First-principles data

Task: estimate the rVV10 result for orthorhombic cerium chromium sulfide CeCrS3 (010) (Pnma, #62) (7.4 Å film).
Answer: vacuum work function 4.54 eV

Q: What does HISS give for a sheet of monoclinic TaW2S4Se2 (Cm, #8) (2 layers) (remark: doubtful)?
A: The vacuum work function is 5.71 eV.

Q: What does HSEsol give for the (100) surface of Zr3CoBi (P21/m) (13.5 Å film)?
A: The vacuum work function is 3.77 eV.

Q: What does hybrid DFT (HSE06) give for trigonal hafnium zirconium bismuth phosphide Hf3ZrBi2P2 (11-20) (P3m1, #156) (9.5 Å film)?
A: The vacuum work function is 4.15 eV.

Task: estimate the DFT (r2SCAN) result for the (110) surface of Ba2Sr8Mg (C2/m) (12.1 Å film).
Answer: vacuum work function 2.42 eV

Q: What does DFT (LDA) give for a (110) film of ordered SrMg0.5Zn0.5 (about 8 Å thick, with In for the outermost Mg)?
A: The vacuum work function is 2.27 eV.

Q: What does rev-vdW-DF2 give for tetragonal intermetallic Ti2Rh3 (001) (I4/mmm, #139) (14.9 Å film)?
A: The vacuum work function is 4.64 eV.

Task: estimate the DFT (r2SCAN) result for rhombohedral intermetallic Sc4PtNi2Au (10-10) (R-3m, #166) (6.6 Å film).
Answer: vacuum work function 3.38 eV

Q: What does DFT (r2SCAN) give for orthorhombic scandium copper selenide Sc2CuSe (110) (Cmcm, #63) (10.8 Å film)?
A: The vacuum work function is 3.02 eV.

Task: estimate the DFT (PBEsol) result for tetragonal intermetallic Zr2Zn3 (100) (P4/mbm, #127) (9.7 Å film).
Answer: vacuum work function 3.51 eV

Task: estimate the BEEF-vdW result for the (10-11) surface of Ru4Ir (R-3m) (9.2 Å film).
Answer: vacuum work function 4.81 eV

Q: What does hybrid DFT (HSE06) give for monoclinic sodium cadmium germanide Na6CdGe2 (010) (C2/m, #12) (10.4 Å film)?
A: The vacuum work function is 3.23 eV.